Calculated properties

| Formula | Symmetry | Theory | Result | measured |
|---|---|---|---|---|
| C22H28N2NiO10 | P-1 | r2SCAN+rVV10 shifted to the HSE06 gap | long-wavelength limit of the optical refractive index n_∞ 1.74; high-frequency dielectric constant ε_∞ 3.03; n at 589 nm 1.79; Δn(λ → ∞) 0.444; optical anisotropy Δn (589 nm) 0.504; Abbe number V_d 21 | - |
| Pb3Li2Cl8 | C2/m | r2SCAN shifted to the HSE06 gap + SOC | long-wavelength limit of the optical refractive index n_∞ 1.95; high-frequency dielectric constant ε_∞ 3.81; n at 589 nm 2.02; Δn(λ → ∞) 0.072; optical anisotropy Δn (589 nm) 0.081; Abbe number V_d 19 | - |
| V4BaO8 | C2/m | r2SCAN+U shifted to the HSE06 gap | long-wavelength limit of the optical refractive index n_∞ 2.24; high-frequency dielectric constant ε_∞ 5.00; n at 589 nm 2.62; Δn(λ → ∞) 0.607; optical anisotropy Δn (589 nm) 1.571; direct absorption onset at α = 1 μm⁻¹ 1.69 eV | - |
| SnCaSe2 | P4/nmm | r2SCAN+rVV10 shifted to the HSE06 gap | long-wavelength limit of the optical refractive index n_∞ 4.01; high-frequency dielectric constant ε_∞ 16.1; n at 589 nm 4.35; Δn(λ → ∞) 1.413; optical anisotropy Δn (589 nm) 1.395; direct absorption onset at α = 1 μm⁻¹ 0.64 eV | - |
| ScTl2RbF6 | P2_1/c | r2SCAN shifted to the HSE06 gap | long-wavelength limit of the optical refractive index n_∞ 1.67; high-frequency dielectric constant ε_∞ 2.77; n at 589 nm 1.69; Δn(λ → ∞) 0.017; optical anisotropy Δn (589 nm) 0.019; Abbe number V_d 37 | - |
| NaSrMnH6 | F-43m | r2SCAN shifted to the HSE06 gap | long-wavelength limit of the optical refractive index n_∞ 1.81; high-frequency dielectric constant ε_∞ 3.28; n at 589 nm 1.85; Abbe number V_d 25; direct absorption onset at α = 1 μm⁻¹ 3.26 eV; calculated absorption onset relative to the band gap 0.55 eV | - |
| iron orthogermanate | I4_1/a | r2SCAN+U shifted to the HSE06 gap | long-wavelength limit of the optical refractive index n_∞ 2.02; high-frequency dielectric constant ε_∞ 4.08; n at 589 nm 2.08; direct absorption onset at α = 1 μm⁻¹ 3.26 eV; calculated absorption onset relative to the band gap 1.12 eV; direct absorption onset at α = 10 μm⁻¹ 4.06 eV | - |
| RuCa3LiO6 | R-3c | r2SCAN shifted to the HSE06 gap | long-wavelength limit of the optical refractive index n_∞ 2.17; high-frequency dielectric constant ε_∞ 4.71; n at 589 nm 2.32; Δn(λ → ∞) 0.019; optical anisotropy Δn (589 nm) 0.033; Abbe number V_d 7.3 | - |
| HfAg2Te3 | P2_1/m | r2SCAN+rVV10 shifted to the HSE06 gap | long-wavelength limit of the optical refractive index n_∞ 3.36; high-frequency dielectric constant ε_∞ 11.3; n at 589 nm 3.89; Δn(λ → ∞) 0.591; optical anisotropy Δn (589 nm) 0.968; direct absorption onset at α = 1 μm⁻¹ 0.81 eV | - |
| yttrium indium oxide | P6_3/mmc | r2SCAN shifted to the HSE06 gap | long-wavelength limit of the optical refractive index n_∞ 1.93; high-frequency dielectric constant ε_∞ 3.73; n at 589 nm 1.97; Δn(λ → ∞) 0.022; optical anisotropy Δn (589 nm) 0.018; Abbe number V_d 29 | - |
| NdCsS4 | P4/nbm | r2SCAN+rVV10 shifted to the HSE06 gap | long-wavelength limit of the optical refractive index n_∞ 2.31; high-frequency dielectric constant ε_∞ 5.32; n at 589 nm 2.43; Δn(λ → ∞) 0.261; optical anisotropy Δn (589 nm) 0.307; direct absorption onset at α = 1 μm⁻¹ 3.11 eV | - |
| C24H24N6O8S2Zn | P-1 | r2SCAN+rVV10 shifted to the HSE06 gap | long-wavelength limit of the optical refractive index n_∞ 1.95; high-frequency dielectric constant ε_∞ 3.79; n at 589 nm 2.10; Δn(λ → ∞) 0.703; optical anisotropy Δn (589 nm) 1.010; direct absorption onset at α = 1 μm⁻¹ 2.83 eV | - |
| AuTeO4 | C2/m | r2SCAN shifted to the HSE06 gap | long-wavelength limit of the optical refractive index n_∞ 2.38; high-frequency dielectric constant ε_∞ 5.69; n at 589 nm 2.33; Δn(λ → ∞) 0.212; optical anisotropy Δn (589 nm) 0.479; direct absorption onset at α = 1 μm⁻¹ 1.50 eV | - |
| InIrF6 | C2/m | r2SCAN+rVV10 shifted to the HSE06 gap | long-wavelength limit of the optical refractive index n_∞ 1.67; high-frequency dielectric constant ε_∞ 2.78; n at 589 nm 1.69; Δn(λ → ∞) 0.145; optical anisotropy Δn (589 nm) 0.166; Abbe number V_d 35 | - |
| CsKPaBr6 | P-31c | r2SCAN+rVV10 shifted to the HSE06 gap | long-wavelength limit of the optical refractive index n_∞ 1.63; high-frequency dielectric constant ε_∞ 2.65; n at 589 nm 1.65; Δn(λ → ∞) 0.007; optical anisotropy Δn (589 nm) 0.007; Abbe number V_d 40 | - |
| NiV5P6O24 | P1 | r2SCAN+U shifted to the HSE06 gap | long-wavelength limit of the optical refractive index n_∞ 2.20; high-frequency dielectric constant ε_∞ 4.85; n at 589 nm 1.96; Δn(λ → ∞) 0.632; optical anisotropy Δn (589 nm) 0.392; direct absorption onset at α = 1 μm⁻¹ 0.68 eV | - |
| C10H18N8O14U | P-1 | r2SCAN+rVV10 shifted to the HSE06 gap | long-wavelength limit of the optical refractive index n_∞ 1.66; high-frequency dielectric constant ε_∞ 2.77; n at 589 nm 1.69; Δn(λ → ∞) 0.176; optical anisotropy Δn (589 nm) 0.192; Abbe number V_d 34 | - |
| C5H6ClN3O | P2_1/c | r2SCAN+rVV10 shifted to the HSE06 gap | long-wavelength limit of the optical refractive index n_∞ 1.76; high-frequency dielectric constant ε_∞ 3.09; n at 589 nm 1.80; Δn(λ → ∞) 0.319; optical anisotropy Δn (589 nm) 0.350; Abbe number V_d 25 | - |
| Ag2KF3 | Cmc2_1 | r2SCAN shifted to the HSE06 gap | long-wavelength limit of the optical refractive index n_∞ 1.72; high-frequency dielectric constant ε_∞ 2.96; n at 589 nm 1.76; Δn(λ → ∞) 0.025; optical anisotropy Δn (589 nm) 0.028; direct absorption onset at α = 1 μm⁻¹ 3.52 eV | - |
| (NH4)2Si(NH3)S3·2NH3 | P-1 | r2SCAN+rVV10 shifted to the HSE06 gap | long-wavelength limit of the optical refractive index n_∞ 1.78; high-frequency dielectric constant ε_∞ 3.15; n at 589 nm 1.81; Δn(λ → ∞) 0.098; optical anisotropy Δn (589 nm) 0.109; Abbe number V_d 31 | - |
| cubic gadolinium pyrogermanate | - | r2SCAN shifted to the HSE06 gap | long-wavelength limit of the optical refractive index n_∞ 2.01; high-frequency dielectric constant ε_∞ 4.03; n at 589 nm 2.04; Abbe number V_d 45; direct absorption onset at α = 1 μm⁻¹ 5.14 eV; calculated absorption onset relative to the band gap 0.43 eV | Gd2Ge2O7 (phase not stated): refractive index 1.922 |
| Rb2AgSb | Cmcm | r2SCAN+rVV10 shifted to the HSE06 gap | long-wavelength limit of the optical refractive index n_∞ 2.58; high-frequency dielectric constant ε_∞ 6.65; n at 589 nm 3.24; Δn(λ → ∞) 0.421; optical anisotropy Δn (589 nm) 0.777; direct absorption onset at α = 1 μm⁻¹ 2.30 eV | - |
| Pb3Cu3P4O16 | C2/c | r2SCAN shifted to the HSE06 gap | long-wavelength limit of the optical refractive index n_∞ 1.81; high-frequency dielectric constant ε_∞ 3.29; n at 589 nm 1.85; Δn(λ → ∞) 0.067; optical anisotropy Δn (589 nm) 0.077; Abbe number V_d 30 | - |
| Ag2Ba5F12 | C2/m | r2SCAN shifted to the HSE06 gap | long-wavelength limit of the optical refractive index n_∞ 1.53; high-frequency dielectric constant ε_∞ 2.34; n at 589 nm 1.54; Δn(λ → ∞) 0.002; optical anisotropy Δn (589 nm) 0.003; Abbe number V_d 67 | - |